Calculations on a Ga atom (bonded to 4 O; 3.74 Å from the defect) at interstitial H (charge +1; as a hydroxyl; nearest metals In at 2.5 Å, In at 2.7 Å, In at 2.7 Å, In at 2.9 Å and In at 3.2 Å) in amorphous In-Ga-O with In:Ga = 3:1 with LAK on r²SCAN geometries (remark: such values missed their lab check; a learned potential made the glass) yield a quadrupole coupling C_Q of ⁷¹Ga of 16.3 MHz.

With LAK on r²SCAN geometries, we obtain for a Ga atom (bonded to 4 O; 2.30 Å from the defect) at an O vacancy holding two H (charge +2; as one H on metal and a hydroxyl; the missing O was bonded to 2 In and 2 Zn; nearest metals Zn at 1.8 Å, In at 2.1 Å, In at 2.4 Å, Zn at 3.0 Å and Ga at 3.4 Å) in amorphous phase of In-Ga-Zn-O with 1:1:2 cation stoichiometry (remark: such values missed their lab check; a learned potential made the glass) a quadrupole coupling C_Q of ⁷¹Ga of 10.7 MHz.

Calculations on a Ga atom (bonded to 4 O; 2.98 Å from the defect) at an O vacancy holding one H (charge -1; as H on metal; the missing O was bonded to 1 In, 1 Ga and 1 Zn; nearest metals Zn at 2.0 Å, In at 2.1 Å, Ga at 2.2 Å, Ga at 2.6 Å and Ga at 2.9 Å) in amorphous InGaZnO4 with r2SCAN (remark: such values missed their lab check; a learned potential made the glass; it may ionize in a larger cell; metals trap two of the electrons, and in HSE06 such forms are almost never as stable as charge +1) yield a quadrupole coupling C_Q of ⁷¹Ga of 12.5 MHz and a field-gradient asymmetry η of 0.37.

Calculations on a Ga atom (with a share of the trapped electrons; neighbours O at 1.89, 1.98, 2.03 and 2.04 Å; nearest metal Ga at 2.45 Å; 1.5 Å from the defect) at an O vacancy (charge 0; the missing O was bonded to 3 Ga; nearest metals Ga at 1.4 Å, Ga at 1.5 Å, Ga at 2.3 Å, Ga at 3.2 Å and Ga at 3.6 Å) in amorphous Ga2O3 with HSE06 on r²SCAN geometries (remark: such values missed their lab check; a learned potential made the glass) yield a quadrupole coupling C_Q of ⁷¹Ga of -24.4 MHz and a field-gradient asymmetry η of 0.77.

With r2SCAN, we obtain for a Ga atom (bonded to 5 O at 1.86 to 2.05 Å) in amorphous In-Ga-Zn oxide (In:Ga:Zn = 1:3:2) (defect-free, quenched sample 2) (remark: such values missed their lab check; a learned potential made the glass) a quadrupole coupling C_Q of ⁷¹Ga of 26.8 MHz and a field-gradient asymmetry η of 0.50.

With HSE06 on r²SCAN geometries, we obtain for a Ga atom (bonded to 4 O; 3.34 Å from the defect) at an O vacancy (charge +2; the missing O was bonded to 1 In and 2 Ga; nearest metals In at 1.8 Å, Ga at 2.1 Å, Ga at 2.9 Å, Zn at 3.2 Å and Ga at 3.3 Å) in amorphous phase of In-Ga-Zn-O with 1:2:1 cation stoichiometry (remark: such values missed their lab check; a learned potential made the glass) a quadrupole coupling C_Q of ⁷¹Ga of 27.7 MHz.

Calculations on a Ga atom (bonded to 5 O at 1.86 to 2.09 Å) in amorphous In-Ga-Zn oxide (In:Ga:Zn = 3:2:1) (defect-free, quenched sample 1) with r2SCAN (remark: such values missed their lab check; a learned potential made the glass) yield a quadrupole coupling C_Q of ⁷¹Ga of -11.6 MHz and a field-gradient asymmetry η of 0.22.

With r²SCAN with semicore states, we obtain for a Ga atom (bonded to 5 O at 1.84 to 2.15 Å) in amorphous phase of In-Ga-Zn-O with 1:4:1 cation stoichiometry (quenched sample no. 2, free of defects) (remark: such values missed their lab check; a learned potential made the glass) a quadrupole coupling C_Q of ⁷¹Ga of -21.9 MHz.

With r²SCAN with semicore states, we obtain for a Ga atom (bonded to 5 O at 1.84 to 2.31 Å) in amorphous phase of In-Ga-Zn-O with 2:2:1 cation stoichiometry (quenched sample no. 3, free of defects) (remark: such values missed their lab check; a learned potential made the glass) a quadrupole coupling C_Q of ⁷¹Ga of -25.8 MHz.

Calculations on a Ga atom (bonded to 5 O at 1.86 to 2.14 Å) in amorphous In-Ga-Zn oxide (In:Ga:Zn = 4:2:3) (defect-free, quenched sample 2) with LAK on r²SCAN geometries (remark: such values missed their lab check; a learned potential made the glass) yield a quadrupole coupling C_Q of ⁷¹Ga of 29.5 MHz.

With r2SCAN, we obtain for a Ga atom (with a share of the trapped electrons; neighbours O at 1.87, 1.90 and 1.98 Å; nearest metal In at 2.75 Å; 1.54 Å from the defect) at an O vacancy (charge 0; the missing O was bonded to 1 In, 1 Ga and 1 Zn; nearest metals Ga at 1.5 Å, In at 1.7 Å, Zn at 2.0 Å, Ga at 3.1 Å and Zn at 3.5 Å) in amorphous In-Ga-Zn oxide (In:Ga:Zn = 2:1:1) (remark: such values missed their lab check; a learned potential made the glass) a quadrupole coupling C_Q of ⁷¹Ga of 19.6 MHz and a field-gradient asymmetry η of 0.52.

With LAK on r²SCAN geometries, we obtain for a Ga atom (neighbours O at 1.88, 1.90, 1.93 and 2.03 Å; H at 1.66 Å; nearest metal Zn at 2.89 Å; 1.66 Å from the defect) at an O vacancy holding two H (charge 0; as two H on metals; the missing O was bonded to 3 In and 1 Ga; nearest metals Ga at 1.8 Å, In at 2.3 Å, In at 2.7 Å, In at 2.7 Å and In at 3.4 Å) in amorphous In-Ga-Zn oxide (In:Ga:Zn = 3:1:1) (remark: such values missed their lab check; a learned potential made the glass) a quadrupole coupling C_Q of ⁷¹Ga of 5.5 MHz and a field-gradient asymmetry η of 0.43.

Calculations on a Ga atom (bonded to 4 O; to 5 O without the defect; 2.33 Å from the defect) at an O vacancy (charge 0; the missing O was bonded to 1 Ga and 3 Zn; nearest metals Zn at 1.3 Å, Zn at 1.6 Å, Zn at 1.8 Å, Ga at 2.3 Å and Zn at 3.3 Å) in amorphous Ga-Zn oxide (Ga:Zn = 1:5) with LAK on r²SCAN geometries (remark: such values missed their lab check; a learned potential made the glass; the sign means little, as η is near 1) yield a quadrupole coupling C_Q of ⁷¹Ga of 11.2 MHz.

Calculations on a Ga atom (bonded to 4 O; to 5 O without the defect; 3.73 Å from the defect) at an O vacancy holding one H (charge +1; as H on metal; the missing O was bonded to 2 In, 1 Ga and 1 Zn; nearest metals In at 1.8 Å, Zn at 2.2 Å, Ga at 2.2 Å, In at 2.5 Å and Zn at 3.4 Å) in amorphous In-Ga-Zn oxide (In:Ga:Zn = 1:3:6) with HSE06 on r²SCAN geometries (remark: such values missed their lab check; a learned potential made the glass; includes a lasting rearrangement of the glass) yield a quadrupole coupling C_Q of ⁷¹Ga of 27.0 MHz.

Calculations on a Ga atom (bonded to 4 O at 1.82 to 1.89 Å) in amorphous Ga-Zn-O with Ga:Zn = 2:1 (quenched sample no. 1, free of defects) with r2SCAN (remark: such values missed their lab check; a learned potential made the glass; the sign means little, as η is near 1) yield a quadrupole coupling C_Q of ⁷¹Ga of 15.5 MHz and a field-gradient asymmetry η of 0.98.

With HSE06 on r²SCAN geometries, we obtain for a Ga atom (bonded to 5 O; 2.78 Å from the defect) at interstitial H (charge +1; as a hydroxyl; nearest metals Ga at 2.4 Å, Ga at 2.4 Å, Ga at 2.7 Å, Ga at 2.8 Å and Ga at 3.0 Å) in amorphous In-Ga-O with In:Ga = 1:2 (remark: such values missed their lab check; a learned potential made the glass; includes a lasting rearrangement of the glass) a quadrupole coupling C_Q of ⁷¹Ga of 22.7 MHz.

Calculations on a Ga atom (bonded to 4 O; 3.64 Å from the defect) at an O vacancy holding two H (charge +2; as one H on metal and a hydroxyl; the missing O was bonded to 2 In and 1 Ga; nearest metals Ga at 1.9 Å, In at 2.3 Å, In at 2.3 Å, Ga at 3.6 Å and In at 3.7 Å) in amorphous In-Ga-O with In:Ga = 1:1 with LAK on r²SCAN geometries (remark: such values missed their lab check; a learned potential made the glass) yield a quadrupole coupling C_Q of ⁷¹Ga of -9.8 MHz.

With r²SCAN with semicore states, we obtain for a Ga atom (bonded to 4 O at 1.79 to 1.86 Å) in amorphous In-Ga-Zn oxide (In:Ga:Zn = 10:1:1) (defect-free, quenched sample 1) (remark: such values missed their lab check; a learned potential made the glass) a quadrupole coupling C_Q of ⁷¹Ga of -19.5 MHz.

With LAK on r²SCAN geometries, we obtain for a Ga atom (bonded to 4 O at 1.84 to 1.88 Å) (the lower in coupling of 2 such) in amorphous phase of In-Ga-Zn-O with 3:1:2 cation stoichiometry (quenched sample no. 4, free of defects) (remark: such values missed their lab check; a learned potential made the glass) a quadrupole coupling C_Q of ⁷¹Ga of -14.3 MHz.

Calculations on a Ga atom (bonded to 4 O at 1.80 to 1.90 Å) in amorphous In-Ga-Zn oxide (In:Ga:Zn = 2:1:2) (defect-free, quenched sample 3) with r²SCAN with semicore states (remark: such values missed their lab check; a learned potential made the glass) yield a quadrupole coupling C_Q of ⁷¹Ga of 21.4 MHz.

With HSE06 on r²SCAN geometries, we obtain for a Ga atom (bonded to 5 O at 1.82 to 2.19 Å) in amorphous In-Ga-O with In:Ga = 2:1 (quenched sample no. 1, free of defects) (remark: such values missed their lab check; a learned potential made the glass) a quadrupole coupling C_Q of ⁷¹Ga of 25.2 MHz.